Formula	System	Method	Remark	Result
amorphous InGaZnO₄ with a low mass density of 5.24 g cm⁻³	Ga atom (bonded to 4 O; 3.27 Å from the defect) at an O vacancy holding one H (charge -1; as H on metal; the missing O was bonded to 1 Ga and 2 Zn; nearest metals Zn at 1.3 Å, Zn at 1.6 Å, Ga at 1.7 Å, In at 3.1 Å and Zn at 3.5 Å)	LAK on r²SCAN geometries	such values missed their lab check; a learned potential made the glass; metals trap two of the electrons, and in HSE06 such forms are almost never as stable as charge +1	⁷¹Ga quadrupole coupling constant (C_Q) 16.9 MHz
amorphous oxide with a metal composition of In:Ga:Zn = 3:1:2	O atom (bonded to 2 In and 2 Zn; 2.72 Å from the defect) at interstitial H (charge -1; as H on metal; nearest metals In at 1.8 Å, In at 2.0 Å, In at 2.8 Å, In at 3.0 Å and In at 3.4 Å)	LAK on r²SCAN geometries	such values missed their lab check; a learned potential made the glass; usually not the lowest form at this charge; includes a lasting rearrangement of the glass	nuclear quadrupole coupling constant C_Q of ¹⁷O 1.47 MHz
the aqueous cleavage of the Ge-Cl bond of Ge(OH)3-Cl by HF	3 further explicit waters, etchant at 1 mol/L, associative path	r²SCAN-D4/SMD//B3LYP-D4	this method missed its lab check	ΔG‡(25 °C, largest rise from reactants or any earlier minimum) 25.6 kJ mol⁻¹; base-10 logarithm of the per-bond Eyring rate in s⁻¹ at 25 °C and an etchant concentration of 1 mol L⁻¹ 8.3
Ga adatom on a free-standing h-BN monolayer with a 21.8° 5-7 grain boundary with B-B bonds	deposited from above, final relaxed position	r²SCAN+rVV10	-	q_Bader(Ga) 0.39 e; Hirshfeld magnetic moment of Ga 0.37 Bohr magnetons; M_tot 1 Bohr magnetons; shortest Ga-N distance 2.51 Å; shortest Ga-B distance 2.52 Å
HfSiO₄ (amorphous)	reaction Hf-O + HCl → Hf-Cl + H-O of one molecule with one Hf-O bond, one typical site: 2.24 Å bond, attacked Hf with 6 O neighbors, leaving O with 1 Si and 2 Hf neighbors, angles to the bond 104° and 127°	r²SCAN+rVV10	this method missed its lab check on reaction energies; a learned potential made the glass; other bonds change too; the search is unsure in glasses with a metal; the molecule splits at another bond first; the attacked bond doesn't fully break	change in Gibbs free energy on reaction at 1 bar per gaseous species and 25 °C 1.03 eV; change in Gibbs free energy on reaction at 1 bar per gaseous species and 400 °C 1.62 eV; change in Gibbs free energy on reaction at 1 bar per gaseous species and 900 °C 2.38 eV
SiH₄ adsorbed on amorphous Si₃N₄ with 4.3 F and 4.3 NH per nm²	molecular adsorbate, areal density 0.86 nm⁻²	rev-vdW-DF2//r²SCAN+rVV10	not checked against measurements; one small patch, and a learned potential made the glass; the surface is metastable, as it has a lower form	binding energy to the surface (negative if bound) -0.27 eV
clean Pt(111) vs. amorphous SiO₂ with 4.1 OH/nm²	initial uptake of tricarbonyl(trimethylenemethane)ruthenium after the inhibitor butanethiol (100 Pa; a layer with a one-molecule gap in each cell wherever it stays), partial pressure of the precursor: 10 Pa	transition-state theory on optB88-vdW//r²SCAN+rVV10 (no better than guessing on published processes)	r2SCAN+rVV10 missed its lab check on sticking probabilities; first steps on ideal surfaces, not a film's selectivity; one patch of a glass that a learned potential made; the limits are for a further step that takes 1 s or no time; the reference surface relaxed to a lower form; the slab has a lower form; this approach missed its lab check on selectivity; uptake on Pt(111) is rough	lower limit of the common logarithm of the Pt(111)-to-SiO₂ uptake-rate ratio at 150 °C -8.3; lower limit of the common logarithm of the Pt(111)-to-SiO₂ uptake-rate ratio at 250 °C -6.9; lower limit of the common logarithm of the Pt(111)-to-SiO₂ uptake-rate ratio at 350 °C -5.8; upper estimate of log10 of the uptake rate on Pt(111) relative to SiO₂ at 150 °C -0.7; upper estimate of log10 of the uptake rate on Pt(111) relative to SiO₂ at 250 °C 1.5; upper estimate of log10 of the uptake rate on Pt(111) relative to SiO₂ at 350 °C 3.3
Si₀.₅Ge₀.₅(100)(2×1) at 1 ML H coverage (one H on each dimer atom)	reaction aniline → NHPh* + H* (by N-H scission, opening one of the surface's Si-Ge bonds), 1.22 nm² supercell	optB88-vdW//r²SCAN+rVV10	r2SCAN+rVV10 missed its lab check on barriers; one random arrangement of the alloy	barrier height measured from the adsorbed state 0.84 eV; apparent activation energy relative to the separated reactants 0.33 eV